Simulation summary

Calculations on 1T-platinum ditelluride with optB86b-vdW yield a lowest zone-centre optic mode frequency (negative when imaginary) of 102.5 cm⁻¹.

Calculations on Pb2Li7 (space group Cmmm, No. 65) with DFT-PBE yield a lowest zone-centre optic mode frequency (negative when imaginary) of 37.76 cm⁻¹.

Calculations on ZnHgTe2 (space group P3m1, No. 156) with DFT-r2SCAN yield a lowest zone-centre optic mode frequency (negative when imaginary) of 27.78 cm⁻¹.

Calculations on CdSiN2 (space group R3m) (at 8 GPa) with DFT-PBE yield a lowest zone-centre optic mode frequency (negative when imaginary) of 109.2 cm⁻¹.

With DFT-PBEsol, we obtain for SrSi2 (strontium disilicide) (space group P4132, No. 213) (-1.5% biaxial strain in the (111) plane) a lowest zone-centre optic mode frequency (negative when imaginary) of 63.68 cm⁻¹.

With PET-OMat-S (machine-learned potential), we obtain for W3ZrO8 (space group P-4m2, No. 115) (remark: doubtful: it relaxed to a cell whose proportions differ from the given one's by over 8%) a lowest zone-centre optic mode frequency (negative when imaginary) of 41.67 cm⁻¹.

Calculations on Hg3CdTe4 (space group P-4m2, No. 115) (+3% shear strain between [100] and [001]) with DFT-PBEsol yield a lowest zone-centre optic mode frequency (negative when imaginary) of 19.07 cm⁻¹.

Calculations on Co2Ir (space group P-3m1, No. 164) with SevenNet-l3i5 (machine-learned potential) yield a lowest zone-centre optic mode frequency (negative when imaginary) of 67.06 cm⁻¹.

Calculations on Cd3ZnHg2SSe5 (space group P3m1, No. 156) with PET-OMAD-S (machine-learned potential) yield a lowest zone-centre optic mode frequency (negative when imaginary) of 17.16 cm⁻¹.

With DFT (LDA), we obtain for BePbAs2 (space group R3m) (remark: doubtful) a lowest zone-centre optic mode frequency (negative when imaginary) of 40.01 cm⁻¹.

With DFT-r2SCAN, we obtain for Zn2Na (space group P6/mmm, No. 191) a lowest zone-centre optic mode frequency (negative when imaginary) of 86.27 cm⁻¹.

Calculations on CuSbS2 (copper antimony disulphide) (space group R-3m, No. 166) with PET-OMat-S (machine-learned potential) yield a lowest zone-centre optic mode frequency (negative when imaginary) of -51.62 cm⁻¹.

Calculations on Ga2O2Se (space group I4/mmm, No. 139) with SevenNet-0 (machine-learned potential) yield a lowest zone-centre optic mode frequency (negative when imaginary) of -131.1 cm⁻¹.

With Stillinger-Weber (force field), we obtain for Cd8S2Se3Te3 (space group Pm) a lowest zone-centre optic mode frequency (negative when imaginary) of 44.19 cm⁻¹.

With DFT-PBE, we obtain for Ba2ZrTiO6 (space group Amm2) (-1% biaxial strain in the (100) plane) a lowest zone-centre optic mode frequency (negative when imaginary) of 85.60 cm⁻¹.

With DFT-PBE, we obtain for rock-salt LaAs (space group Fm-3m) (+1.5% biaxial strain in the (001) plane) a lowest zone-centre optic mode frequency (negative when imaginary) of 104.5 cm⁻¹.

With DFT-PBEsol, we obtain for TmFe2In (space group Fm-3m) a lowest zone-centre optic mode frequency (negative when imaginary) of 68.79 cm⁻¹.

With DFT-r2SCAN, we obtain for Au2Hf (space group I4/mmm, No. 139) a lowest zone-centre optic mode frequency (negative when imaginary) of 93.08 cm⁻¹.

With DFT-PBEsol, we obtain for delta-AuSn (space group P63/mmc) (+1.5% shear strain between [0001] and [11-20]) a lowest zone-centre optic mode frequency (negative when imaginary) of 53.35 cm⁻¹.

Calculations on CdI2-type hafnium(IV) telluride with r²SCAN+D3(BJ) yield a lowest zone-centre optic mode frequency (negative when imaginary) of 93.17 cm⁻¹.

Calculations on ZnHgSSe (space group R3m, No. 160) (+3% biaxial strain in the (0001) plane) with DFT (LDA) yield a lowest zone-centre optic mode frequency (negative when imaginary) of 34.14 cm⁻¹.

With DFT-PBEsol, we obtain for HgCdTe2 (space group P3m1, No. 156) (+2% biaxial strain in the (0001) plane) a lowest zone-centre optic mode frequency (negative when imaginary) of 23.11 cm⁻¹.

Calculations on ZnCdSeTe (space group Pmm2, No. 25) (-0.8% biaxial strain in the (100) plane) with BLYP+D3 yield a lowest zone-centre optic mode frequency (negative when imaginary) of 42.00 cm⁻¹.

Calculations on a sheet of SnO (+1% biaxial strain in its plane) with DFT-PBEsol yield a lowest zone-centre optic mode frequency (negative when imaginary) of 107.5 cm⁻¹.

Calculations on GaInSSe (space group P-6m2, No. 187) (at 6 GPa) with MACE-MPA-0+D3(BJ) (machine-learned potential) yield a lowest zone-centre optic mode frequency (negative when imaginary) of 18.19 cm⁻¹.

Calculations on Al6PN5 (space group P31m) with DFT-PBEsol yield a lowest zone-centre optic mode frequency (negative when imaginary) of 195.8 cm⁻¹, a mean clamped-ion dielectric constant of 5.618, a long-wavelength index of refraction (isotropic average) of 2.370 and a ne − no of 0.086.

With PET-OMat-S (machine-learned potential), we obtain for NbMnP2 (space group P-3m1, No. 164) a lowest zone-centre optic mode frequency (negative when imaginary) of 188.6 cm⁻¹.

With DFT-PBE, we obtain for In2SbAs (space group P-4m2, No. 115) a lowest zone-centre optic mode frequency (negative when imaginary) of 44.13 cm⁻¹.

Calculations on NbTiSi2 (space group P4/mmm, No. 123) with DFT-PBE yield a lowest zone-centre optic mode frequency (negative when imaginary) of 103.5 cm⁻¹.

With PET-OMAD-S (machine-learned potential), we obtain for ZnCuZr2Si4 (space group P-4m2, No. 115) a lowest zone-centre optic mode frequency (negative when imaginary) of 130.6 cm⁻¹.

Calculations on AlB7N4P4 (space group Pmm2, No. 25) with GFN1-xTB (tight binding) yield a lowest zone-centre optic mode frequency (negative when imaginary) of -261.6 cm⁻¹.

Calculations on V2SeS (space group P-6m2, No. 187) with MACE-MPA-0 (machine-learned potential) (remark: not the ground state; doubtful: it relaxed to a cell whose proportions differ from the given one's by over 8%) yield a lowest zone-centre optic mode frequency (negative when imaginary) of 158.1 cm⁻¹.